Calculated properties

With PET-OMat-S (machine-learned potential), we obtain for C16 Zr2Ni a lowest optical phonon at the zone centre (negative if imaginary) of 103.3 cm⁻¹.